Calculated properties

At the PBEsol level, Ba2LaSbO6 in R-3 (+0.75% shear strain between [1-100] and [11-20]) (remark: doubtful) shows a hole conductivity effective mass (directional harmonic mean) of 6.957 m_0.
According to PBEsol, tetragonal La$_{2}$CaSe$_{4}$ in I$\bar{4}$2d has a hole conductivity effective mass (directional harmonic mean) of 0.687 m_0, a polycrystalline shear modulus in the Voigt-Reuss-Hill approximation of 35.18 GPa, an E$_{VRH}$ of 89.12 GPa, an elastic constant C$_{11}$ of 126.6 GPa and an elastic constant C$_{12}$ of 29.33 GPa.
At the r²SCAN+D4 level, orthorhombic Tl$_{2}$Cs$_{2}$Br$_{3}$Cl$_{3}$ in Fmm2 (+1.6% uniaxial deformation along [010], cell otherwise fixed) (remark: doubtful) shows a hole conductivity effective mass (directional harmonic mean) of 0.573 m_0.
According to PBE+D4, antifluorite Li$_{2}$S has a hole conductivity effective mass (directional harmonic mean) of 0.716 m_0, a polycrystalline shear modulus in the Voigt-Reuss-Hill approximation of 35.24 GPa, an E$_{VRH}$ of 83.32 GPa, an elastic constant C$_{11}$ of 89.10 GPa and an elastic constant C$_{12}$ of 20.98 GPa.
At the r2SCAN level, orthorhombic Hf$_{2}$SrCaO$_{6}$ in Pmm2 (remark: doubtful) shows a hole conductivity effective mass (directional harmonic mean) of 1.755 m_0.
According to LDA, monoclinic Al$_{3}$GaZn$_{2}$O$_{8}$ in Cm (biaxially strained by +2.4% in the (100) plane) (remark: doubtful) has a hole conductivity effective mass (directional harmonic mean) of 1.653 m_0.
According to r2SCAN, rhombohedral ScGaO$_{3}$ in R3m (constrained to the GaAlO$_{3}$ lattice) has a hole conductivity effective mass (directional harmonic mean) of 1.421 m_0.
At the vdW-DF-cx level, trigonal Ga$_{6}$In$_{2}$Te$_{3}$Se$_{5}$ in P3m1 (P = 1 GPa) shows a hole conductivity effective mass (directional harmonic mean) of 0.100 m_0.
At the PBEsol level, Cd2ZnSe3 in P3m1 shows a hole conductivity effective mass (directional harmonic mean) of 0.186 m_0.
At the LDA level, rhombohedral AlInO$_{3}$ in R3c shows a hole conductivity effective mass (directional harmonic mean) of 2.587 m_0.
According to PBE, orthorhombic Al$_{5}$PAs$_{2}$Sb$_{2}$ in Imm2 has a hole conductivity effective mass (directional harmonic mean) of 0.309 m_0.
According to PBEsol, tetragonal Cd$_{5}$SeTe$_{4}$ in I$\bar{4}$ (+1.5% strain applied along the [110] axis) has a hole conductivity effective mass (directional harmonic mean) of 0.136 m_0, an E$_{strained}$ − E$_{unstrained}$ of 0.723 meV/atom and a uniaxial stress (tension positive) of 0.511 GPa.